DFT results

Sr₃CaMn₃TiO₁₂ in Pma2
functional: HSE06
atomic volume: 10.9 Å³ per atom